Calculated properties

## HfZrSn2Se8 in P3m1
PBEsol results
calculated largest Eg near the Fermi energy: 0.311 eV
calculated HOMO-LUMO energy gap ΔEHL: 0.311 eV